DFT results

Formula & Symmetry & Functional & Result \\
\hline
Ag2La2Sr2SeS5 & #8 & PET-OMAD-S (machine-learned potential) & volume per atom 24.8 Å3/atom \\
SnIn2Te3S2 & #1 & DFT (PBEsol) & vt (polycrystal) 1.242 km s⁻¹; Debye temperature ΘD from the average sound velocity 125.3 K \\